At the r²SCAN with a full core hole level, an O atom (neighbours Zn at 2.00 Å (which has 4 O), Zn at 2.02 Å (4 O), In at 2.18 Å (5 O), In at 2.25 Å (6 O); 2.7 Å from the defect) at an O vacancy (charge 0; the missing O was bonded to 2 Ga and 1 Zn; nearest metals Ga at 1.4 Å, Ga at 1.7 Å, Zn at 2.0 Å, Zn at 3.0 Å and In at 3.2 Å) in amorphous oxide with a metal composition of In:Ga:Zn = 2:1:2 (1 eV broadening, energy scale calibrated to ZnO's measured peak) (remark: not checked against measurements; a learned potential made the glass) shows an O K-edge absorption cross section at the 1st of 2 peaks of 1.04 Mb and a peak absorption cross section at the oxygen K edge (2nd peak out of 2) of 0.79 Mb.
At the transition-state theory on optB88-vdW//r²SCAN+rVV10 level, MoO2Cl2 adsorbed on a full inhibitor layer of N,N-dimethylaniline (bound by PhNMe2 → C8H10N* + ½ H2; 2.0 per nm²), less one molecule per cell, on bare Mo(110) (1.54 nm² cell) (remark: not checked against measurements; with estimated vibrations) shows a molecular desorption activation energy from the local Arrhenius slope at 400 °C of 4.15 eV, a lg(k_des/s⁻¹), molecular desorption, T = 250 °C of -21.9, a lg(k_des/s⁻¹), molecular desorption, T = 400 °C of -12.9 and a lg(k_des/s⁻¹), molecular desorption, T = 550 °C of -7.3.
At the r²SCAN+rVV10 level, the band of the symmetric N-H stretch of weakly hydrogen-bonded NH2 bonded to Al (6 modes per cell) at the reacting site before the step N-H* + MoO2Cl2 → N-MoO2Cl* + HCl on AlN(10-10) surface with each top-layer Al capped by one NH2 and each top-layer N by one H (0.9 nm² cell) shows a harmonic wavenumber of the lowest mode in the band of 3444 cm-1 and a harmonic wave number of the uppermost mode in the band of 3458 cm-1.
At the r²SCAN+rVV10 level, a single W adatom on Cu(111) with 0.25 ML In substituted into the top layer (remark: this method missed its lab check on metal adatoms; functionals disagree on its spin; the added element's arrangement is assumed; one such structure, met by chance) shows an adsorption energy of the atom from vacuum, after it has incorporated into or reconstructed the surface of -4.064 eV.
According to HSE06, amorphous gallium zinc oxide (2:1 Ga:Zn) with one O replaced by F (at an O site originally bonded to Ga at 1.81 Å, Ga at 1.88 Å, Zn at 1.99 Å) (remark: a learned potential made the glass; not checked against measurements; one site in one model) has an energy of the oxygen vacancy filling reaction with half a molecule of F2 (defect charge 0 unfilled and +1 filled, Fermi level at the conduction band minimum, negative if favoured) of -3.53 eV and an energy of the oxygen vacancy filling reaction with half a molecule of F2 (defect charge +2 unfilled and +1 filled, Fermi level at the conduction band minimum, negative if favoured) of -3.71 eV.
At the r²SCAN on HSE06 geometries level, nitrogen on the oxygen site adjacent to fluorine on the oxygen site (NO–FO) in monoclinic gallium oxide (charge +1, spin 1/2, on the O site with 3 Ga at a mean 1.91 Å and the O site with 3 Ga at a mean 1.87 Å, about C1 symmetry) shows an integrated spin density summed over all F sites of 0.00 electrons, an integrated spin density summed over all Ga sites of -0.02 electrons, an integrated spin density summed over all N sites of 0.87 electrons and an integrated spin density summed over all O sites of 0.15 electrons.
At the transition-state theory on optB88-vdW//r²SCAN+rVV10 level, the reaction BCl3 → BCl2* + Cl* on bare (100)-oriented Ge surface reconstructed into a p(2×2) pattern of tilted dimers (1.28 nm² cell, gas at 10 Pa) (remark: r2SCAN+rVV10 missed its lab check on sticking probabilities; a by-product's leaving isn't counted; a lower path may exist; no saddle was found; the adsorbed molecule has a nearly broken bond; the product can fall back, so it assumes a further step that takes 1 s) shows a log10 of the net rate per site in s⁻¹ at 150 °C, ignoring competing reactions of 1.1, a log10 of the net rate per site in s⁻¹ at 250 °C, ignoring competing reactions of -1.3, a log10 of the net rate per site in s⁻¹ at 350 °C, ignoring competing reactions of -3.0 and a log10 of the net rate per site in s⁻¹ at 450 °C, ignoring competing reactions of -4.1.
At the LAK level, CaIr2B2 (Fddd, orthorhombic) (r2SCAN structure, axes a < b < c) shows a Sharvin conductance per unit area through the (001) plane of 0.131 ×10¹⁵ S/m², a Sharvin conductance per unit area through the (100) plane of 0.152 ×10¹⁵ S/m², a Sharvin conductance per unit area through the (010) plane of 0.231 ×10¹⁵ S/m², a Sharvin conductance per unit area through the (110) plane of 0.181 ×10¹⁵ S/m², a Sharvin conductance per unit area through the (101) plane of 0.163 ×10¹⁵ S/m² and a Sharvin conductance per unit area through the (011) plane of 0.202 ×10¹⁵ S/m².
At the HSE06 on r²SCAN+rVV10 geometries level, an unsupported (110) nanosheet comprising 5 cationic layers of t-Hf0.5Zr0.5O2 (P42/nmc) (indexed on a 3.6 × 3.6 × 5.2 Å cell, Hf and Zr in alternate planes, bare) (remark: not checked against measurements; the film left that phase as it relaxed, and what it became depends on the search) shows a slab energy in excess of the bulk crystal divided by the total area of both surfaces of 1.144 J/m2, a relative energy ΔE referenced to monoclinic P21/c bulk of 499.2 meV per cation and an unsigned vacuum potential jump ΔV_vac between opposite faces of 0.08 eV.
According to rev-vdW-DF2, NF3 on clean NiAl(110) (coverage 1.08 per nm², reacted: split into N (on Al and Ni) and 3 × F (on Al), 3 F-N bonds opened) (remark: the same calculation in r2SCAN+rVV10 missed its lab check; other products may be lower) has a reaction energy for chemisorption from the gas, with reaction at the surface (negative = exothermic) of -10.27 eV.
According to r²SCAN with HSE06 band edges, an interstitial arsenic atom (As_i) in monoclinic zirconia (P2_1/c, monoclinic) (remark: a lower state may be missing) has a ZPL position for hole capture by a center of charge -3 of 3.85 eV, a relaxation energy for hole capture in charge state -3 of 0.94 eV, an avg. phonon energy (h⁺ capture at q = -3) of 51 meV, a S (Huang–Rhys, lower bound) for h⁺ capture at q = -3 of 18.2, a ΔE_b (classical, nonradiative hole capture, q = -3) of 2.27 eV and an emission linewidth at 300 K for hole capture by the -3 charge state of 0.59 eV.
According to r²SCAN+rVV10//rev-vdW-DF2, CHCHCHCHCH* dissociation to CHCHCHCCH* + H* over the hexagonal MoSi2(10-11) surface with Si termination (remark: not checked against measurements) has a reaction energy for separately adsorbed reactants and products of -0.30 eV.
According to HSE06-D3(BJ)//r²SCAN+rVV10, the ligand transfer O* + SF4 → O-SF3* + F*, which hands F to a top Si atom (originally bonded to 4 O) on amorphous SiO2 with 1.4 free OH per nm² (1.45 nm² cell) (remark: not checked against measurements; one patch of a glass that a learned potential made; other bonds change too; the site is in a strained three-membered ring; the surface is metastable, as it has a lower form) has a reverse activation energy of 1.99 eV.
At the harmonic transition-state theory on RPBE//rev-vdW-DF2 level, the reaction Mo(N(CH3)2)* → Mo* + N(CH3)2* on Si-terminated Mo3Si(110) shows a 200 °C forward rate constant, log10(k/s⁻¹) of 6.3, a 300 °C forward rate constant, log10(k/s⁻¹) of 7.5, a 400 °C forward rate constant, log10(k/s⁻¹) of 8.4 and a log10 k_b (s⁻¹ per site, unit coverages) at 300 °C of 12.1.
At the PBE0-D3(BJ) level, the gas-phase reaction Ru(mmp)2 → Ru(mmp) + mmp (mmp: 1-methoxy-2-methyl-2-propoxo) shows a d_min(Ru-O) to the leaving ligand in the reactant of 1.969 Å, a maximum Ru-O distance to the leaving ligand in the reactant of 2.081 Å, an overall Wiberg-Mayer bond order between the leaving ligand and the rest of the complex of 0.94, a net Bader charge on the leaving group in the reactant of -0.56 e and an electronic dissociation energy to frozen fragments of 484 kJ/mol.
According to r²SCAN+rVV10, the reaction Ga(acac)* + F* + Sn(acac)2(g) → Ga(acac)2* + SnF(acac)(g) at a top Ga atom (originally bonded to 5 F) on amorphous GaF3 (1.39 nm² cell) (remark: not checked against measurements; a state may be metastable; one site of one small amorphous model) has a ΔE_uptake of the ligand of -0.54 eV.
At the harmonic transition-state theory on r²SCAN+rVV10//rev-vdW-DF2 level, the reaction cyclo[C(CH2CH3)(O)CHCHCHCH]* → (EtCp)* + O* on Ru(0001) (remark: the same calculation in rev-vdW-DF2 missed its lab check on barriers) shows a 200 °C forward rate constant, log10(k/s⁻¹) of 11.8, a 300 °C forward rate constant, log10(k/s⁻¹) of 12.0, a 400 °C forward rate constant, log10(k/s⁻¹) of 12.2 and a log10 k_b (s⁻¹ per site, unit coverages) at 300 °C of -3.3.
According to rev-vdW-DF2//r²SCAN+rVV10, the reaction Si2H6(g) + H* → SiH3* + SiH4(g) (exchange with a surface group; the molecule's Si atom gives one of its own H atoms to the leaving group, and takes the surface's) at a surface Si atom on Si(001)-(2×1)-H surface, one C atom located just below the surface reaction site (2.36 nm² cell) (remark: not checked against measurements) has a reactant adsorption energy (negative if bound) of -0.32 eV, an E(separated products) − E(separated reactants) of -0.19 eV, a ΔE_rxn from the separated reactants to the adsorbed products, prior to desorption of -0.34 eV and a desorption energy of the gas-phase product of 0.15 eV.
According to ωB97M-V/C-PCM//B3LYP-D4, the aqueous oxidation of the Si-H bond of Si(NH2)3-H (a cluster model of hydrogen-rich nitride or polysilazane) by H2O2 (3 further explicit waters, etchant at 1 mol/L, multistep oxidation) (remark: this method missed its lab check) has a G_rel of the reactant complex (RC) at 25 °C, with the infinitely separated reactants set to zero of 22.5 kJ/mol, a ΔG of the first intermediate (adduct) vs. separated reactants at 25 °C of -9.0 kJ/mol, a ΔG of TS2 vs. separated reactants (H transfer, 25 °C) of 10.2 kJ/mol, a second-intermediate free energy referenced to the free reactants (adduct, 25 °C) of 13.8 kJ/mol, a Gibbs free energy of TS3 (Si-O bond formation) relative to the separated reactants at 25 °C of 58.5 kJ/mol and a relative free energy ΔG of the adduct INT3 at 25 °C with the separated reactants as reference of 62.8 kJ/mol.
According to ωB97X-D3(BJ), an intermediate of the gas-phase ligand exchange NiCl2 + BH3 → NiHCl + BH2Cl (triplet, with both the old and the new bonds) has a B–Cl separation for the bond created by the reaction of 1.90 Å and a B-Cl Mayer bond order (bond formed by the reaction) of 0.88.
At the r2SCAN level, a Ga atom (bonded to 6 O; 3.99 Å from the defect) at an O vacancy (charge 0; the missing O was bonded to 1 In, 1 Ga and 1 Zn; nearest metals In at 1.4 Å, Ga at 1.6 Å, Zn at 2.3 Å, Zn at 2.8 Å and Zn at 3.0 Å) in amorphous InGaZnO4 (remark: not checked against measurements; a learned potential made the glass; with the core hole its sign may differ) shows an initial-state Ga 1s core-level shift (CLS) from the mean Ga binding energy in the defect-free film of -0.08 eV and a change in the atom's initial-state Ga 1s binding energy on introducing the defect of 0.00 eV.
According to r2SCAN, a Ga atom (with a share of the trapped electrons; neighbours O at 1.83, 1.89 and 1.95 Å; nearest metal In at 2.63 Å; 2.14 Å from the defect) at an O vacancy holding one H (charge -1; as H on metal; the missing O was bonded to 2 In, 1 Ga and 1 Zn; nearest metals In at 2.1 Å, Zn at 2.1 Å, Ga at 2.1 Å, In at 2.2 Å and Zn at 3.3 Å) in amorphous oxide with a metal composition of In:Ga:Zn = 2:1:3 (remark: a learned potential made the glass; metals trap two of the electrons, and in HSE06 such forms are almost never as stable as charge +1; includes a lasting rearrangement of the glass) has an additional s electron count in the atom's sphere compared with its defect-free value of 0.11.
According to PBEsol on HSE06 geometries, substitutional zinc adjacent to substitutional arsenic (ZnSi–AsSi) in silicon (charge +1, spin 1, about C3v symmetry, nucleus: Si with 4 Si at 2.35 to 2.36 Å, 5.95 Å from the atom with the most spin, mean of 3 alike) (remark: the ground state is unsure; probably depends on the cell's size; the isotropic part lacks core polarization) has a ²⁹Si isotropic hyperfine coupling constant of -2.73 MHz and an anisotropic part b of the silicon-29 hyperfine interaction (where A∥ = a + 2b) of -1.43 MHz.
According to PBEsol on HSE06 geometries, a gallium-on-nitrogen antisite (GaN) in gallium nitride (charge -1, spin 1/2, about Cs symmetry, nucleus: Ga with 3 N at 1.94 to 1.99 Å and 1 Ga at 2.22 Å, 2.22 Å from the atom with the most spin, mean of 2 alike) has a C_Q(⁶⁹Ga) of -16.3 MHz and a net unpaired spin inside the atomic Voronoi polyhedron of 0.062 electrons.
At the r2SCAN level, amorphous SiOₓ (x = 1.5) containing one interstitial Cu atom (charge +1, Fermi level at mid-gap, mean over cells' lowest sites) (remark: not checked against measurements; the glass is a bond-switching model; the glass settled further in some cells) shows a solution energy relative to bulk Cu of 2.40 eV and an E_sol (ref. free Cu atom) of -1.49 eV.
At the optB88-vdW//rev-vdW-DF2 level, the reaction CHNH* → CNH* + H* on Ni-terminated δ-Ni2Si(100) (axes b < a < c) (remark: the same calculation in rev-vdW-DF2 missed its lab check) shows an E_TS − E_IS, with the adsorbed reactant as initial state of 1.10 eV.
According to r²SCAN molecular dynamics, a knocked-on oxygen atom in disilicon dinitride oxide (sinoite structure, axes c < b < a, bonded to 2 Si, 200-atom cell at 0 K, kicked along [0.34 -0.12 -1], 70° from pointing at a bonded neighbour, on a line that passes 0.9 Å from the N atom 3.4 Å ahead) has a maximum excursion d_max of the primary knock-on atom (PKA) following a recoil of 9.95 eV of 1.96 Å, a maximum excursion d_max of the primary knock-on atom (PKA) following a recoil of 10.9 eV of 2.44 Å and a maximum excursion d_max of the primary knock-on atom (PKA) following a recoil of 11.9 eV of 2.82 Å.
At the PBE0-D3(BJ)//ωB97X-D3(BJ) level, the gas-phase dissociative electron attachment e⁻ + TiCl3(OMe) → TiCl3⁻ + OCH3 (remark: not checked against measurements) shows a thermochemical threshold at 0 K of 1.84 eV.
At the ωB97M-V//r²SCAN+rVV10 level, the reaction Hf(Me2amd)* + 3 Cl* → Hf vacancy + HfCl3(Me2amd)(g) (Me2amd = N,N'-dimethylacetamidinate) at a top Hf atom (originally bonded to 4 O and 3 Cl) on chlorinated m-HfO2(-111) with 9.2 Cl/nm² (1.31 nm² cell) (remark: not checked against measurements; includes the strain of a crowded layer; may include a rearrangement of the surface) shows a desorption energy (E_des) of the etch product of 2.47 eV.
At the ωB97M-V//ωB97X-D3(BJ) level, the gas-phase ion-pair formation e⁻ + Si(NMe2)2(OiPr) → Si(NMe2)2⁺ + OiPr⁻ + e⁻ (remark: not checked against measurements) shows a thermochemical threshold at 0 K of 8.68 eV.
At the harmonic transition-state theory on r²SCAN+rVV10//rev-vdW-DF2 level, the elementary step TiNF2* + H* → TiNF* + HF* on N/Ti-terminated TiN(100) (remark: the same calculation in rev-vdW-DF2 missed its lab check on barriers; freeing the products takes more than this barrier; a reactant or product has no intact minimum) shows a log10 of the forward rate constant in s⁻¹ at 200 °C, per site at unit coverages of -12.3, a log10 of the forward rate constant in s⁻¹ at 300 °C, per site at unit coverages of -7.8 and a log10 of the forward rate constant in s⁻¹ at 400 °C, per site at unit coverages of -4.6.
According to ωB97M-V//ωB97X-D3(BJ), the gas-phase dissociation RhCp(SMe2)⁻ → RhCp⁻ + Me2S (remark: not checked against measurements) has a dissociation energy (T = 0 K) of 1.32 eV.